Within LAK, a (111) slab of K<sub>2</sub>S (Fm-3m, #225) (t<sub>film</sub> = 4.3 Å) is found to have an electron affinity of 1.14 eV.

Within PBE+D4, the (110) surface of NaC (I41/acd) (4.8 Å film) is found to have an electron affinity of 0.96 eV.

Within DFT-HSE06, a v<sub>Ga</sub><sup>0</sup> center in a sheet of GaTe (in-plane strain ε<sub>xx</sub> = ε<sub>yy</sub> = +2.4%, 36 atoms per cell) (remark: doubtful) is found to have an electron affinity of 5.45 eV.

A (110) slab of zinc-blende SnC (F-43m, #216) (10.8 Å slab, dangling bonds saturated with H) was studied in DFT-PBEsol, where its electron affinity equals 2.68 eV.

The (110) surface of α-CsCl (Pm-3m) (8.6 Å film) was studied in DFT (LDA), where its electron affinity equals 1.25 eV.

Within HSE06@PBE, the (100) surface of B3Al2As5 (C2) (4.1 Å film) is found to have an electron affinity of 4.03 eV.

Within DFT-HSE06, a 2D form of ordered InSe<sub>0.5</sub>S<sub>0.5</sub> (P3m1, #156) (3 layers thick) (remark: doubtful) is found to have an electron affinity of 4.47 eV.

A 2D form of ordered BiSbSe<sub>0.5</sub>Te<sub>2.5</sub> was studied in PW91, where its electron affinity equals 4.45 eV.